Calculated properties

Calculations on Ir(CH₂CHCH₂)₃* → Ir(CH₂CHCH₂)₂(CH₂CHCH)* + H* on Ir(111) precovered with 3.7 NH/nm² (1.61 nm² cell) with harmonic transition-state theory on optB88-vdW//rev-vdW-DF2 (remark: the same calculation in rev-vdW-DF2 missed its lab check on clean surfaces' barriers; the layer rearranges into a lower form than its reference; counts from the reactant's rearranged layer; the top may be too high, as its layer is in a higher form than the reactant's; the search may have missed a lower arrangement of the layer; the barrier may be far too high, as the top wasn't joined to the reactant; the barrier may be too low, as DFT didn't follow the whole path; no saddle, as the path falls straight to the products; may be too fast, as any rise to the separated fragments isn't counted) yield a log10 of the forward rate constant in s⁻¹ (200 °C) of 5.2, a log10 of the forward rate constant in s⁻¹ (300 °C) of 6.6 and a log10 of the forward rate constant in s⁻¹ (400 °C) of 7.5. With harmonic transition-state theory on rev-vdW-DF2, we obtain for the reaction (Cp)* → cyclo[CCHCHCHCH]* + H* on Si-terminated MnP-type RhSi(011) (axes b < a < c) precovered with 12.6 Si per nm² (1.58 nm² cell) (remark: this method missed its lab check on clean surfaces' barriers; the surface itself rearranges; the barrier may be too high, as the path starts above the reactants' lowest state; the search may have missed a lower arrangement of the layer) a log10 of the forward rate constant in s⁻¹ (200 °C) of 2.2, a log10 of the forward rate constant in s⁻¹ (300 °C) of 4.3, a log10 of the forward rate constant in s⁻¹ (400 °C) of 5.7 and a log10 of the backward rate constant in s⁻¹ (300 °C, per site at unit coverages) of 1.6. Calculations on the reaction RuCl(CO)3* → RuCl(CO)2* + CO* on Ru(0001) with harmonic transition-state theory on rev-vdW-DF2 (remark: this method missed its lab check on barriers; a ligand is bound by another atom than usual; an earlier saddle may be higher) yield a log10 of the forward rate constant in s⁻¹ (200 °C) of 7.8, a log10 of the forward rate constant in s⁻¹ (300 °C) of 9.0 and a log10 of the forward rate constant in s⁻¹ (400 °C) of 9.8. With harmonic transition-state theory on RPBE//rev-vdW-DF2, we obtain for Si₂Cl₆(ads) → 2 SiCl₃(ads) on TaSi₂(101̄2) (Si-terminated) with a preadsorbed Si coverage of 11.8 nm⁻² (1.53 nm² cell) (remark: may be too fast, as any rise to the separated fragments isn't counted; the reactant is unbound in this method, so this means little) a log10 of the forward rate constant in s⁻¹ (200 °C) of -12.0, a log10 of the forward rate constant in s⁻¹ (300 °C) of -7.7 and a log10 of the forward rate constant in s⁻¹ (400 °C) of -4.6. Calculations on the reaction SiBrCl* → SiCl* + Br* on Si-terminated Mo5Si3(110) with harmonic transition-state theory on rev-vdW-DF2 (remark: this method missed its lab check on barriers) yield a log10 of the forward rate constant in s⁻¹ (200 °C) of 6.6, a log10 of the forward rate constant in s⁻¹ (300 °C) of 7.7, a log10 of the forward rate constant in s⁻¹ (400 °C) of 8.4 and a log10 of the backward rate constant in s⁻¹ (300 °C, per site at unit coverages) of 3.6. Calculations on Co(CH₂CHCH₂)(CO)₃* → Co(CH₂CHCH)(CO)₃* + H* on Co/Si-terminated CoSi(100) with 15.4 H/nm² preadsorbed (1.56 nm² cell) with harmonic transition-state theory on optB88-vdW//rev-vdW-DF2 (remark: the same calculation in rev-vdW-DF2 missed its lab check on clean surfaces' barriers; an adsorbed state may be short-lived; may be too fast, as any rise to the separated fragments isn't counted) yield a log10 of the forward rate constant in s⁻¹ (200 °C) of 5.8, a log10 of the forward rate constant in s⁻¹ (300 °C) of 7.1 and a log10 of the forward rate constant in s⁻¹ (400 °C) of 8.1. Calculations on the reaction Hf(CpH)(NH2)Cl2* → Hf(CpH)(NH2)Cl* + Cl* on Hf/N-terminated HfN(100) with harmonic transition-state theory on RPBE//rev-vdW-DF2 yield a log10 of the forward rate constant in s⁻¹ (200 °C) of 10.2, a log10 of the forward rate constant in s⁻¹ (300 °C) of 10.7, a log10 of the forward rate constant in s⁻¹ (400 °C) of 11.0 and a log10 of the backward rate constant in s⁻¹ (300 °C, per site at unit coverages) of 7.3. With harmonic transition-state theory on rev-vdW-DF2, we obtain for CoSi₂(110), Co/Si-terminated: cyclo[C(CHCH₃)CHCHCHCH]* → cyclo[C(CCH₃)CHCHCHCH]* + H* (remark: this method missed its lab check on barriers) a log10 of the forward rate constant in s⁻¹ (200 °C) of 3.7, a log10 of the forward rate constant in s⁻¹ (300 °C) of 5.6, a log10 of the forward rate constant in s⁻¹ (400 °C) of 6.9 and a log10 of the reaction probability per collision from the gas (300 °C) of 0.0. Calculations on the reaction H2* → 2 H* on Al-terminated RuAl(100) precovered with 20.5 H per nm² (1.07 nm² cell) with harmonic transition-state theory on r2SCAN+rVV10//rev-vdW-DF2 (remark: the same calculation in rev-vdW-DF2 missed its lab check on clean surfaces' barriers) yield a log10 of the forward rate constant in s⁻¹ (200 °C) of -3.9, a log10 of the forward rate constant in s⁻¹ (300 °C) of -1.1, a log10 of the forward rate constant in s⁻¹ (400 °C) of 0.9, a log10 of the backward rate constant in s⁻¹ (300 °C, per site at unit coverages) of 4.2 and a log10 of the reaction probability per collision from the gas (300 °C, if the layer doesn't block it) of -11.7. With harmonic transition-state theory on optB88-vdW//rev-vdW-DF2, we obtain for the surface step Ti(CH₃)Cl₃* + Al* → Ti(CH₃)Cl₂* + AlCl* on the Al-terminated Al₃Ti(110) surface carrying 17.1 preadsorbed Al per nm² (1.4 nm² cell) (remark: the same calculation in rev-vdW-DF2 missed its lab check on clean surfaces' barriers; the surface itself rearranges; the layer rearranges into a higher form than its reference, and a lower one may exist; the program warned about an electronic state; the barrier may be too low, as DFT didn't follow the whole path; DFT didn't follow the whole path; may be too fast, as any rise to the separated fragments isn't counted) a log10 of the forward rate constant in s⁻¹ (200 °C, per site at unit coverages) of 10.2, a log10 of the forward rate constant in s⁻¹ (300 °C, per site at unit coverages) of 10.6 and a log10 of the forward rate constant in s⁻¹ (400 °C, per site at unit coverages) of 10.8. With harmonic transition-state theory on rev-vdW-DF2, we obtain for the decomposition of adsorbed SiHF₃ to adsorbed SiF₃ and adsorbed H on silicon-terminated HfSi(210) (indexed with b < c < a) (remark: this method missed its lab check on barriers) a log10 of the forward rate constant in s⁻¹ (200 °C) of 12.6, a log10 of the forward rate constant in s⁻¹ (300 °C) of 12.7, a log10 of the forward rate constant in s⁻¹ (400 °C) of 12.8, a log10 of the backward rate constant in s⁻¹ (300 °C, per site at unit coverages) of 11.6 and a log10 of the reaction probability per collision from the gas (300 °C) of 0.0. Calculations on the reaction Co(tmeda)Cl2* + B* → Co(tmeda)Cl* + BCl* on Co(0001) (tmeda: tetramethylethylenediamine) with harmonic transition-state theory on r2SCAN+rVV10//rev-vdW-DF2 (remark: the same calculation in rev-vdW-DF2 missed its lab check on barriers; a bond is so stretched that an adsorbate may be little more than its pieces; its magnetic state may differ from rev-vdW-DF2's; the path may not begin at the reactant's pose; only an estimate, as no saddle converged; further bonds break past the saddle) yield a log10 of the forward rate constant in s⁻¹ (200 °C, per site at unit coverages) of 0.1, a log10 of the forward rate constant in s⁻¹ (300 °C, per site at unit coverages) of 2.4 and a log10 of the forward rate constant in s⁻¹ (400 °C, per site at unit coverages) of 4.0. Calculations on the reaction Si3H8* → SiH3SiH2* + SiH3* on Ni-terminated δ-Ni2Si(100) (axes b < a < c) precovered with 5.7 CO per nm² (1.05 nm² cell) with harmonic transition-state theory on rev-vdW-DF2 (remark: this method missed its lab check on clean surfaces' barriers; the layer rearranges into a higher form than its reference, and a lower one may exist; it may split as it lands; the barrier may be too high, as the path starts above the reactants' lowest state) yield a log10 of the forward rate constant in s⁻¹ (200 °C) of 1.7, a log10 of the forward rate constant in s⁻¹ (300 °C) of 3.4 and a log10 of the forward rate constant in s⁻¹ (400 °C) of 4.6. Calculations on the reaction Rh(hfac)(CO)2* → Rh(CO)2* + hfac* on Rh(111) precovered with 7.6 H per nm² (1.57 nm² cell, hfac: hexafluoroacetylacetonate) with harmonic transition-state theory on r2SCAN+rVV10//rev-vdW-DF2 (remark: the same calculation in rev-vdW-DF2 missed its lab check on clean surfaces' barriers; the barrier may be too high, as the path starts above the reactants' lowest state; the slab's lower magnetic state isn't used; may be too fast, as any rise to the separated fragments isn't counted) yield a log10 of the forward rate constant in s⁻¹ (200 °C) of 3.5, a log10 of the forward rate constant in s⁻¹ (300 °C) of 5.3, a log10 of the forward rate constant in s⁻¹ (400 °C) of 6.5 and a log10 of the reaction probability per collision from the gas (300 °C, if the layer doesn't block it) of 0.0. Calculations on the reaction Mo(CH2CHCH2)Cp(CO)2* → MoCp(CO)2* + CH2CHCH2* on Mo(110) precovered with 11.4 O per nm² (1.75 nm² cell) with harmonic transition-state theory on r2SCAN+rVV10//rev-vdW-DF2 (remark: the same calculation in rev-vdW-DF2 missed its lab check on clean surfaces' barriers; the layer rearranges into a higher form than its reference, and a lower one may exist; the layer has a lower arrangement that the search missed; may be too fast, as any rise to the separated fragments isn't counted) yield a log10 of the forward rate constant in s⁻¹ (200 °C) of 8.1, a log10 of the forward rate constant in s⁻¹ (300 °C) of 8.8 and a log10 of the forward rate constant in s⁻¹ (400 °C) of 9.3. With harmonic transition-state theory on optB88-vdW//rev-vdW-DF2, we obtain for the reaction Ni(tmeda)Cl2* → Ni(CH3N(CH3)CH2CHN(CH3)CH3)Cl2* + H* on Al/Ni-terminated NiAl(110) precovered with 7.3 CH3 per nm² (1.64 nm² cell, tmeda: tetramethylethylenediamine) (remark: the same calculation in rev-vdW-DF2 missed its lab check on clean surfaces' barriers; may be too fast, as any rise to the separated fragments isn't counted) a log10 of the forward rate constant in s⁻¹ (200 °C) of -15.9, a log10 of the forward rate constant in s⁻¹ (300 °C) of -10.7, a log10 of the forward rate constant in s⁻¹ (400 °C) of -7.1 and a log10 of the reaction probability per collision from the gas (300 °C, if the layer doesn't block it) of -16.8. With harmonic transition-state theory on RPBE//rev-vdW-DF2, we obtain for Al(CH3)2(Cp)* → Al(CH3)(Cp)* + CH₃* on the Al/Ir-terminated IrAl(110) surface (remark: an adsorbate's ring lies on the surface, and has nearly left its metal; close to its periodic image, so may depend on the cell's size) a log10 of the forward rate constant in s⁻¹ (200 °C) of 9.3, a log10 of the forward rate constant in s⁻¹ (300 °C) of 10.0, a log10 of the forward rate constant in s⁻¹ (400 °C) of 10.4 and a log10 of the backward rate constant in s⁻¹ (300 °C, per site at unit coverages) of 5.1. Calculations on the reaction AlH(Me-amd)* → AlH* + Me-amd* on Al/Cu-terminated θ-CuAl2(101) (Me-amd: N,N'-dimethylacetamidinate) with harmonic transition-state theory on r2SCAN+rVV10//rev-vdW-DF2 (remark: the same calculation in rev-vdW-DF2 missed its lab check on barriers) yield a log10 of the forward rate constant in s⁻¹ (200 °C) of 2.5, a log10 of the forward rate constant in s⁻¹ (300 °C) of 4.0, a log10 of the forward rate constant in s⁻¹ (400 °C) of 5.1 and a log10 of the backward rate constant in s⁻¹ (300 °C, per site at unit coverages) of 7.9. With harmonic transition-state theory on rev-vdW-DF2, we obtain for the reaction Si3H8* + Cl* → SiH3SiH2SiH2* + HCl* on Si-terminated tetragonal WSi2(112) precovered with 8.0 Cl per nm² (1.24 nm² cell) (remark: this method missed its lab check on clean surfaces' barriers; the surface itself rearranges; the layer rearranges into a lower form than its reference; the layer has a lower arrangement that the search missed; the barrier may be too high, as the path starts above the reactants' lowest state; the layer rearranges into a higher form than its reference, and a lower one may exist; may include a further rebuilding of the surface) a log10 of the forward rate constant in s⁻¹ (200 °C, per site at unit coverages) of -8.2, a log10 of the forward rate constant in s⁻¹ (300 °C, per site at unit coverages) of -4.8, a log10 of the forward rate constant in s⁻¹ (400 °C, per site at unit coverages) of -2.3 and a log10 of the backward rate constant in s⁻¹ (300 °C, per site at unit coverages) of 2.7. Calculations on the reaction Sc(Me-amd)Cp2* → Sc(cyclo[CCHCHCHCH])(Me-amd)(Cp)* + H* on Al/Sc-terminated Al3Sc(111) precovered with 3.4 C2H5 per nm² (2.03 nm² cell, Me-amd: N,N'-dimethylacetamidinate) with harmonic transition-state theory on rev-vdW-DF2 (remark: this method missed its lab check on clean surfaces' barriers; may be too fast, as any rise to the separated fragments isn't counted) yield a log10 of the forward rate constant in s⁻¹ (200 °C) of 1.0, a log10 of the forward rate constant in s⁻¹ (300 °C) of 3.3, a log10 of the forward rate constant in s⁻¹ (400 °C) of 4.9 and a log10 of the reaction probability per collision from the gas (300 °C, if the layer doesn't block it) of -9.3. With harmonic transition-state theory on rev-vdW-DF2, we obtain for the surface reaction SiH₃CH₃* → SiH₂CH₃* + H* on silicon-terminated tetragonal MoSi₂(112) precovered with 6.5 CH₃/nm² (1.24 nm² cell) (remark: this method missed its lab check on clean surfaces' barriers; the surface itself rearranges; the layer rearranges into a lower form than its reference; the layer has a lower arrangement that the search missed; the barrier may be far too high, as the path may not begin at the reactant's lowest pose; counts from the reactant's rearranged layer; the top may be too high, as its layer is in a higher form than the reactant's; may include a further rebuilding of the surface; the barrier may be far too high, as the top wasn't joined to the reactant; no saddle, as the path falls straight to the products) a log10 of the forward rate constant in s⁻¹ (200 °C) of 3.3, a log10 of the forward rate constant in s⁻¹ (300 °C) of 4.5 and a log10 of the forward rate constant in s⁻¹ (400 °C) of 5.4. Calculations on the H-transfer step from adsorbed OC(O)CHC(O)O to the Pt(111) surface, OC(O)CHC(O)O* → OC(O)CC(O)O* + H* with harmonic transition-state theory on rev-vdW-DF2 (remark: this method missed its lab check on barriers) yield a log10 of the forward rate constant in s⁻¹ (200 °C) of 6.5, a log10 of the forward rate constant in s⁻¹ (300 °C) of 7.8, a log10 of the forward rate constant in s⁻¹ (400 °C) of 8.7 and a log10 of the backward rate constant in s⁻¹ (300 °C, per site at unit coverages) of 6.8. Calculations on CH₃CH₂CH₂C* → CH₃CH₂CHC* + H* on Al/Cu-terminated η2-CuAl(001) (axes b < c < a) with harmonic transition-state theory on r2SCAN+rVV10//rev-vdW-DF2 (remark: the same calculation in rev-vdW-DF2 missed its lab check on barriers) yield a log10 of the forward rate constant in s⁻¹ (200 °C) of 2.3, a log10 of the forward rate constant in s⁻¹ (300 °C) of 4.2, a log10 of the forward rate constant in s⁻¹ (400 °C) of 5.5 and a log10 of the backward rate constant in s⁻¹ (300 °C, per site at unit coverages) of 7.9. With harmonic transition-state theory on r2SCAN+rVV10//rev-vdW-DF2, we obtain for the reaction Zr(CH3)2Cp2* → Zr(CH2)(CH3)Cp2* + H* on Al-terminated D023-ZrAl3(110) (remark: the same calculation in rev-vdW-DF2 missed its lab check on barriers; the barrier may be too low, as DFT didn't follow the whole path) a log10 of the forward rate constant in s⁻¹ (200 °C) of 3.0, a log10 of the forward rate constant in s⁻¹ (300 °C) of 4.8, a log10 of the forward rate constant in s⁻¹ (400 °C) of 6.0, a log10 of the backward rate constant in s⁻¹ (300 °C, per site at unit coverages) of -2.1 and a log10 of the reaction probability per collision from the gas (300 °C) of -6.6. With harmonic transition-state theory on r2SCAN+rVV10//rev-vdW-DF2, we obtain for the reaction MoH2Cp2* + H* → MoH2(Cp)* + CpH* on Mo/N-terminated β-Mo2N(001) (remark: the same calculation in rev-vdW-DF2 missed its lab check on barriers; an adsorbate's ring lies on the surface, and has nearly left its metal; the saddle is only one stage's, and another may be higher; DFT didn't follow the whole path) a log10 of the forward rate constant in s⁻¹ (200 °C, per site at unit coverages) of -3.3, a log10 of the forward rate constant in s⁻¹ (300 °C, per site at unit coverages) of -0.4 and a log10 of the forward rate constant in s⁻¹ (400 °C, per site at unit coverages) of 1.6. With harmonic transition-state theory on rev-vdW-DF2, we obtain for the reaction Al(C2H5)3* → Al(C2H5)2* + C2H5* on Al-terminated γ-TiAl(110) precovered with 17.5 Al per nm² (1.37 nm² cell) (remark: this method missed its lab check on clean surfaces' barriers; no saddle was found on the path; may be too fast, as any rise to the separated fragments isn't counted) a log10 of the forward rate constant in s⁻¹ (200 °C) of 11.9, a log10 of the forward rate constant in s⁻¹ (300 °C) of 12.1, a log10 of the forward rate constant in s⁻¹ (400 °C) of 12.3 and a log10 of the reaction probability per collision from the gas (300 °C) of 0.0. Calculations on Si₃H₈* → SiH₃SiH₂SiH₂* + H* on Ni/Si-terminated NiSi(111) with 1.7 preadsorbed CH₂CHCH₂ per nm² (1.16 nm² cell) with harmonic transition-state theory on rev-vdW-DF2 (remark: this method missed its lab check on clean surfaces' barriers; the saddle has no imaginary mode on a rigid slab; the saddle is mainly another motion than the bond's breaking) yield a log10 of the forward rate constant in s⁻¹ (200 °C) of 11.1, a log10 of the forward rate constant in s⁻¹ (300 °C) of 11.3, a log10 of the forward rate constant in s⁻¹ (400 °C) of 11.4 and a log10 of the backward rate constant in s⁻¹ (300 °C, per site at unit coverages) of 1.5. With harmonic transition-state theory on RPBE//rev-vdW-DF2, we obtain for the reaction Ta((CH3)3CN)(N(CH3)2)(NH)* + H* → Ta((CH3)3CN)(NH)* + HN(CH3)2* on N-terminated ε-TaN(10-11) (remark: the saddle is only one stage's, and another may be higher; DFT didn't follow the whole path) a log10 of the forward rate constant in s⁻¹ (200 °C, per site at unit coverages) of -13.4, a log10 of the forward rate constant in s⁻¹ (300 °C, per site at unit coverages) of -8.7, a log10 of the forward rate constant in s⁻¹ (400 °C, per site at unit coverages) of -5.4 and a log10 of the backward rate constant in s⁻¹ (300 °C, per site at unit coverages) of 2.9. With harmonic transition-state theory on r2SCAN+rVV10//rev-vdW-DF2, we obtain for Al(N(CH₃)₂)Cp* → Al(N(CH₃)₂)* + Cp* on Al/Co-terminated CoAl(110) (* = adsorbed) (remark: the same calculation in rev-vdW-DF2 missed its lab check on barriers; an adsorbate's ring lies on the surface, and has nearly left its metal; the slab's lower magnetic state isn't used) a log10 of the forward rate constant in s⁻¹ (200 °C) of 7.7, a log10 of the forward rate constant in s⁻¹ (300 °C) of 8.8 and a log10 of the forward rate constant in s⁻¹ (400 °C) of 9.5. With harmonic transition-state theory on RPBE//rev-vdW-DF2, we obtain for loss of one H atom from adsorbed CH₄ to the surface, forming CH₃* and H*, on Al-terminated Ni₂Al₃(101̄1) a log10 of the forward rate constant in s⁻¹ (200 °C) of -1.7, a log10 of the forward rate constant in s⁻¹ (300 °C) of 0.3, a log10 of the forward rate constant in s⁻¹ (400 °C) of 1.7, a log10 of the backward rate constant in s⁻¹ (300 °C, per site at unit coverages) of -1.0 and a log10 of the reaction probability per collision from the gas (300 °C) of -12.5. Calculations on Si₂Cl₆(ads) → SiCl₂SiCl₃(ads) + Cl(ads) on NbSi₂(101̄2) (Si termination, I precoverage 5.2 nm⁻²) (1.53 nm² cell) with harmonic transition-state theory on RPBE//rev-vdW-DF2 (remark: DFT didn't follow the whole path; may be too fast, as any rise to the separated fragments isn't counted; the reactant is unbound in this method, so this means little) yield a log10 of the forward rate constant in s⁻¹ (200 °C) of -10.3, a log10 of the forward rate constant in s⁻¹ (300 °C) of -6.4 and a log10 of the forward rate constant in s⁻¹ (400 °C) of -3.7.